Computed values

- Ga vacancy with added 3 H near the interface of amorphous HfO₂ on amorphous InGa₃Zn₂O₈, z = 3.0 Å into amorphous InGa₃Zn₂O₈, with z = 0 at interface 1: r²SCAN (remark: one site in one model; includes a wider rearrangement of the stack; the same calculation in HSE06 missed its lab check) transition level above valence band of amorphous InGa3Zn2O8 (+3/0) 0.65 eV
- interstitial-type H defect near the boundary of non-crystalline Al₂O₃ on non-crystalline InGa₃Zn₂O₈, depth of 1.5 Å in amorphous InGa₃Zn₂O₈ from interface 2, 1 O neighbor(s) in charge state +1, 1 Al and 1 Zn neighbor(s) in charge state -1: HISS (remark: one site in one model; one charge is only metastable; the glass itself may hold the carrier; the same calculation in HSE06 missed its lab check) transition level above valence band of amorphous InGa3Zn2O8 (+1/-1) 4.36 eV